compound	symmetry	system	theory	remark	result
bilayer of GaSe-type GaInS2 (S-Ga-In-S from the bottom) on PtSe2 sliding from AbC AccA to AbC BaaB stacking	-	sites lettered from the bottom, anions in capitals, strained to a common lattice	rev-vdW-DF2	not checked against measurements; sensitive to the choice of valence shells	interlayer binding energy (in AbC BaaB stacking) 17.40 meV/Å²; sliding barrier (out of AbC BaaB stacking) 20.58 meV per unit cell; sliding barrier per area (out of AbC BaaB stacking) 1.715 meV/Å²; sliding barrier (out of AbC AccA stacking) 18.48 meV per unit cell; peak interlayer shear stress (out of AbC BaaB stacking) 389 MPa
an intermediate of the gas-phase protolysis PtF6 + CH3SH → Pt(CH3S)F5 + HF	-	triplet, whose only reacting bonds are the old Pt-F and the new H-F	ωB97X-D3(BJ)	-	F-H Mayer bond order (additional bond between the two reactants) 0.18; total Hirshfeld charge on the first reactant's atoms -0.71 e; net spin population on the first reactant's atoms 0.29
Al2Cu	#140	freestanding 1.1-nm-thick (100)-oriented thin film, 11 atomic layers, both faces Al-terminated and cut 1.09 Å above the next Al layer, with 3.5 N atoms/nm² adsorbed in an ordered layer on the top face	RPBE on rescaled r2SCAN geometries	partly reconstructed from the ideal cut	density of states at the Fermi level (per atom of the conductor) 0.541 states/(eV atom)
TiN	Fm-3m	B step (close-packed, with a triangular microfacet) on the Ti-ended (111) surface, unreconstructed, one layer high, from the vicinal (332) surface with terraces 13.8 Å wide, lowest-energy edge termination in PBEsol at midway chemical potentials, whose least coordinated atom is Ti with 3 neighbours, with 0.67 more N atoms per period than the crystal and its terraces would have, for the Ti atom with 4 neighbours within 2.53 Å	GGA-PBEsol	-	outward displacement from the bulk site (normal to the vicinal surface) -0.05 Å; mean change in its bond lengths from the bulk -2.4 %; centre of its occupied d states (relative to the Fermi level) -2.90 eV
clean Si(001)-2x1, rebonded SB-stepped	-	reaction C2H2(g) → C2H2* (addition to dangling bonds; one C atom bonds to each site) at two neighbouring rebonded atoms at a step's foot (bare Si and bare Si), 4.73 nm² cell	RPBE//r2SCAN+rVV10	not checked against measurements; a structure isn't fully relaxed; its electronic state is in doubt; the steps were kept buckled, though a level form with spins is lower in some methods; the surface has already gained unpaired spins	adsorption energy before reaction (negative if bound) -2.39 eV
Ru(chd)(CO)3 adsorbed on Al-terminated RuAl(100) precovered with 1.9 CH3CH(CH2)CH3 per nm²	-	1.61 nm² cell, chd: 1,3-cyclohexadiene	rev-vdW-DF2	-	shortest bond from adsorbate C to surface Al 2.07 Å; shortest bond from adsorbate O to surface Al 1.93 Å; longest Ru-C bond length within the adsorbate 2.26 Å; longest C-C bond length within the adsorbate 1.53 Å; longest C-O bond length within the adsorbate 1.29 Å
a-InGaO (In:Ga = 1:1)	-	O atom (bonded to 2 In and 1 Ga; 2.94 Å from the defect) at interstitial H (charge -1; as a hydroxyl; nearest metals Ga at 2.3 Å, Ga at 2.5 Å, In at 2.6 Å, Ga at 2.6 Å and In at 2.9 Å)	r²SCAN	not checked against measurements; a learned potential made the glass; metals trap two of the electrons, and in HSE06 such forms are almost never as stable as charge +1; includes a lasting rearrangement of the glass; without the cell's charged background, about 0.2 eV higher per unit of positive charge; with the core hole its sign may differ	initial-state O 1s binding-energy shift (relative to its element's mean in the defect-free film) -0.30 eV; initial-state O 1s binding-energy shift (relative to the same atom without the defect) -0.54 eV
Al(CH3)3/Rh(111) with 1.9 acac nm⁻² preadsorbed	-	1.57 nm² cell, acac: acetylacetonate	r2SCAN+rVV10//rev-vdW-DF2	the same calculation in rev-vdW-DF2 missed its lab check on clean surfaces; an adsorbed state may be short-lived; the slab's lower magnetic state isn't used	adsorption energy (negative if bound) -2.29 eV
amorphous In-Zn oxide (In:Zn = 1:2)	-	O atom (neighbours Zn at 1.92 Å (which has 4 O), Zn at 1.93 Å (4 O), In at 2.08 Å (6 O)), defect-free, quenched sample 4	LAK ΔSCF on r2SCAN geometries	not checked against measurements; a learned potential made the glass	core-level O 1s binding-energy shift (relative to its element's mean in the defect-free film) -0.42 eV
single Zn atom on freestanding 1T-PtS2 monolayer with one S vacancy in the top S layer	-	at the transition state for passing through	r2SCAN+rVV10	-	deformation energy of the sheet 3.52 eV
amorphous In-Ga-Zn oxide (In:Ga:Zn = 1:1:2)	-	O atom (bonded to 1 In and 3 Zn; 2.73 Å from the defect) at an O vacancy holding one H (charge -1; as H on metal; the missing O was bonded to 1 Ga and 2 Zn; nearest metals Zn at 1.6 Å, Ga at 1.7 Å, Zn at 2.1 Å, Zn at 3.2 Å and Ga at 3.3 Å)	LAK on r2SCAN geometries	such values missed their lab check; a learned potential made the glass; it may ionize in a larger cell; metals trap two of the electrons, and in HSE06 such forms are almost never as stable as charge +1	quadrupole coupling C_Q of ¹⁷O 3.23 MHz
SiO2	#152	(01-11) face, α-quartz structure, 16.7 Å slab, with a stepped cut in a cell of 7.31 × 9.83 Å at 110°, on one of the slab's two faces, for the outermost O atom	r²SCAN	the slab may have begun to change phase, so it may depend on the thickness; the clean faces are a reconstruction, which may need heat to form; may depend on the slab's thickness; the indices depend on the axes' setting, which may be turned 180° about c from the usual one	Bader charge -1.60 e; shortest O-Si distance (the lower of its 2 distinct values) 1.655 Å; shortest O-Si distance (the higher of its 2 distinct values) 1.671 Å
a-GaZnO (Ga:Zn = 1:2)	-	O atom (bonded to 1 Ga and 3 Zn; 3.55 Å from the defect) at interstitial H (charge +1; as a hydroxyl; nearest metals Ga at 2.4 Å, Zn at 2.5 Å, Zn at 2.6 Å, Zn at 2.8 Å and Ga at 2.9 Å)	HSE06 on r2SCAN geometries	such values missed their lab check; a learned potential made the glass; includes a lasting rearrangement of the glass	quadrupole coupling C_Q of ¹⁷O 2.78 MHz
S_Si in ZrSi2(021) (Si termination, depth 0.4 Å)	-	axes c < a < b	rev-vdW-DF2	-	height of S above the clean surface's top atoms -0.45 Å; displacement of S from the lattice site 0.10 Å; distance from S to the nearest Si 2.61 Å; distance from S to the nearest Zr 2.78 Å; Bader charge of S -1.02 e; largest displacement of a host atom 0.12 Å
B3 AlP	-	Ag in an interstitial position (Ag_i)	DD-RSH-CAM	a lower state may be missing; this method missed its lab check	highest stable charge 1 e; lowest stable charge 0.00 e
CdS	F-43m	cleavage on the (111) plane, with a stepped cut in a cell of 8.31 × 8.31 Å at 60°	PBEsol on rescaled r2SCAN geometries	not checked against measurements; may depend on the slab's thickness	relaxed work of separation (both faces together, for the lowest structure found in r2SCAN) 1.145 J/m²